Calculated properties

## heterobilayer of SnSSe over SnS2, stacked AbC CaB, with atomic planes Se, Sn, S from the bottom up in the upper layer, sites lettered from the bottom, anions in capitals, strained to a common lattice
HSE06-D3(BJ) on r²SCAN+rVV10 geometries results
remark: not checked against measurements
electrostatic potential of the top vacuum region relative to the bottom one: -341.0 mV

## m-HfO2, Nb_{Hf}–Sc_{Hf} complex, charge -1, spin 1/2, about C1 symmetry, nucleus: O with 1 Nb at 1.96 Å, 1 Hf at 2.10 Å and 1 Sc at 2.10 Å, 1.96 Å from the atom with the most spin
DD-PBE0 on HSE06 geometries results
isotropic hyperfine interaction with the oxygen-17 nucleus: 3.96 MHz
anisotropic ¹⁷O hyperfine coupling constant b (A∥ = a + 2b): -4.65 MHz
¹⁷O quadrupole coupling constant: 1.68 MHz
∫(ρ↑ − ρ↓) dV over the atom's Voronoi cell: 0.028 electrons

## Si3N4 on polar GaN surfaces, N atom (bonded to 2 Si at 1.67 to 1.74 Å and 1 Ga at 1.97 Å; 2.7 Å from the defect's centre; 1.2 Å into the amorphous Si3N4 from the interface at the Ga face (0001) of GaN) at an N vacancy (charge +1; 3.4 Å into the amorphous Si3N4 from the interface at the Ga face (0001) of GaN) in a stack
HSE06 hybrid DFT results
remark: one small model of the interface
ground-state IAO charge of N: -1.05 e

## MoP (P-6m2), (0001) surface, WC-type structure, 15.9 Å slab, cut between atomic planes 1.59 Å apart, with P outermost on one side and Mo on the other, reconstructed in a cell of 6.47 × 6.47 Å at 60°, on the side cut with Mo outermost, for the Mo atom 0.83 Å below the outermost atom
r2SCAN meta-GGA results
Bader charge: 0.72 e
nearest Mo–P separation: 2.32 angstrom

## 1L MoS2 covered by amorphous HfO2, Mo atom (bonded to 5 S at 2.36 to 2.39 Å; 2.4 Å from the defect's centre; 3.0 Å into the monolayer MoS2 from the other interface) at an S vacancy (charge 0; 1.5 Å into the monolayer MoS2 from the interface) in a stack
PBEsol ΔSCF on HSE06+D3(BJ) geometries results
remark: atoms' shifts narrowly missed their lab check; one small model of the interface
Mo 3d binding energy shift with respect to the same atom without the defect: -0.15 eV
Mo 3d initial-state shift referenced to the same atom without the defect: -0.06 eV
final-state component of the Mo 3d CLS vs. the same atom in the defect-free cell: -0.09 eV

## bixbyite O3Y2, Zr_{Y}–H_{i} complex, charge -1, C1 symmetry, local vibrational mode: the highest of 3
r2SCAN meta-GGA results
fractional contribution of the defect's hydrogen atom to the kinetic energy of the mode: 0.98
angle between ⟨110⟩ and the displacement of the defect H atom: 6 °

## one Zr atom on freestanding single-layer graphene hosting a DV(555-777) defect, at the transition state for passing through
r²SCAN+rVV10 results
perpendicular distance from the mid-plane of the sheet: 0.46 angstrom
net Bader charge of Zr: 1.99 e
Hirshfeld magnetic moment of Zr: 0.02 μB
total spin magnetic moment: 0.0 μB
minimum Zr–C separation: 1.99 angstrom
E_def of the sheet: 9.73 eV

## Ge, Si_{Ge}–F_{i} complex, at the measured lattice, charge +1, C1 symmetry, atom: the defect's F, with 1 Si and 1 Ge as neighbours
r2SCAN meta-GGA results
Einstein frequency along the stiffest axis (all other atoms fixed): 544 1/cm
single-atom vibrational frequency along the axis of intermediate stiffness with all other atoms frozen: 149 1/cm
ν̃_E (softest axis, all other atoms fixed): 97 1/cm